Formula  System  Functional  Remark  Decadic logarithm of the reactive sticking coefficient at 300 °C in the absence of blocking by the layer
reaction Rh(cod)(Cp)* → Rh(Cp)* + cod* on Rh(211) precovered with 7.9 O per nm²  1.78 nm² cell, cod: 1,5-cyclooctadiene  harmonic transition-state theory on optB88-vdW//rev-vdW-DF2  the same calculation in rev-vdW-DF2 missed its lab check on clean surfaces' barriers; DFT didn't follow the whole path; may be too fast, as any rise to the separated fragments isn't counted  -1.0